Computed values

With r²SCAN, we obtain for HfWMn2 in Fm-3m an atomisation energy per atom including spin-orbit effects of 4.97 eV per atom. Calculations on the strontium palladium antimonide SrPd₅Sb₃ in Cmcm with r²SCAN yield an unscreened free-electron (Drude) plasma energy of 3.00 eV, an unscreened plasma energy (minimum over polarisation directions) of 2.58 eV, an energy of the lowest plasmon mode of 13.67 eV, a −Re(ε)/Im(ε) at a wavelength of 633 nm of 0.43, a solar-weighted absorptance of an optically thick sample of 41 % and a visible transmittance T_vis at a film thickness of 10 nm of 35 %. Calculations on Fe₅CoIr₆ intermetallic in C2/m with r²SCAN yield an atomic volume of 13.2 Å3/atom. Calculations on Ti4WRh3 in P4/mmm with r²SCAN yield a mean Bader basin volume V_Bader of Ti of 9.6 Å³, a mean Bader basin volume V_Bader of W of 21.1 Å³ and a mean Bader basin volume V_Bader of Rh of 20.2 Å³.